Ca4ZnO5 in I4/m, (110) surface, 5.3 Å film by DFT (PBE) => electron affinity χ 1.5 eV
Ta2O5 in Cmmm, (010) surface, 6.5 Å film by PBE0@PBE => electron affinity χ 2.7 eV; vs lab value: Ta2O5 (phase not stated): electron affinity 3.3 eV
BiSbSTe2 in C2/m, (010) surface, 6.3 Å film by DFT (LDA) => electron affinity χ 4.8 eV
LiF in Fm-3m, (001) surface, 22.0 Å film by DFT (PBEsol) => electron affinity χ 0.7 eV; vs lab value: LiF (Fm-3m): electron affinity 1 eV (nanostructure, 15 nm nanocrystalline film on Si(001), not epitaxial, (e)
CuInSe2 in Pmn21, (100) surface, 8.3 Å film by DFT (PBE) => electron affinity χ 4.5 eV; vs lab value: CuInSe2 (chalcopyrite, I-42d): electron affinity 4.58 eV (300 K)
GeSiO<sub>4</sub> in Pmn2<sub>1</sub>, (100) face, 5.6 Å thick film by HSE06@PBE => electron affinity χ 4.8 eV
Al<sub>2</sub>In<sub>3</sub>As<sub>4</sub>Sb in Cm, (010) face, 4.3 Å thick film by HSE06+D3(BJ) => electron affinity χ 3.4 eV
corundum-type rhodium(III) oxide, (0001) face, 9.2 Å thick film by DFT (r2SCAN) => electron affinity χ 4.4 eV
chalcopyrite TlCuSe<sub>2</sub>, (110) face, 8.3 Å thick film by DFT (LDA) => electron affinity χ 4.9 eV
VTiO<sub>4</sub> in Cmmm, (010) face, 6.6 Å thick film by DFT (r2SCAN) => electron affinity χ 5.4 eV
lithium nitride hydride in I4<sub>1</sub>/a, (110) face, 5.1 Å thick film by DFT (r2SCAN) => electron affinity χ 1.4 eV
germanium dioxide in P4<sub>3</sub>2<sub>1</sub>2, (001) face, 5.5 Å thick film by DFT (PBE) => electron affinity χ 6.1 eV
AlBN<sub>2</sub> in P3m1, (11-20) face, 5.7 Å thick film by PW91 => electron affinity χ 2.8 eV
ZrO2 in P42/nmc, (100) surface, 9.1 Å film by DFT (r2SCAN) => electron affinity χ 1.9 eV; vs lab value: ZrO2 (phase not stated): electron affinity 2.07 eV
Bi<sub>2</sub>Sb<sub>2</sub>S<sub>3</sub>Te<sub>3</sub> in Cm, atomically thin sheet, 1L nanosheet by r²SCAN+D3(BJ) (remark: doubtful) => electron affinity χ 5.0 eV
GeSi<sub>5</sub> in P3m1, (11-20) face, film thickness: 7.8 Å, termination: H by DFT (PBE) => electron affinity χ 3.5 eV
SnBa<sub>2</sub> in Pnma, (010) face, 5.5 Å thick film by hybrid DFT (HSE06) => electron affinity χ 1.9 eV
CuAgCs<sub>2</sub>O<sub>2</sub> in C2/m, (010) face, 11.8 Å thick film by DFT (PBE) => electron affinity χ 1.5 eV
aluminum chloride, atomically thin sheet by HSE03 => electron affinity χ 2.1 eV
Zr3PtSe8, sheet by DFT (PBE) => electron affinity χ 5.1 eV
BiSrS<sub>2</sub>F in P4/nmm, atomically thin sheet, 2 monolayers by r²SCAN+D3(BJ) (remark: doubtful: the k-points may have missed a band edge, or a crossing of bands) => electron affinity χ 4.3 eV
CdAs, film, in (010) orientation,, roughly 8 Å in thickness, outermost As sites occupied by P by DFT (PBEsol) => electron affinity χ 4.1 eV
GeSiN<sub>2</sub>O in P2<sub>1</sub>, (001) face, 4.8 Å thick film by revPBE => electron affinity χ 3.6 eV
BaZn2P2 in I4/mmm, (100) surface, 4.0 Å film by r²SCAN+SOC => electron affinity χ 2.0 eV